Computed values

We ran PET-OMat-S (machine-learned potential) on a MoMn₂B₄(100) slab (Immm) (t_film = 7.5 Å) and found that its surface energy per unit area is 2.96 J/m^2. We ran r²SCAN on neutral V_Ti (site 3 of 3) in ZrTi₃C₂S₂ (P3m1) (32-atom simulation cell, with respect to the elemental phases) and found that its E_form is 4.79 eV.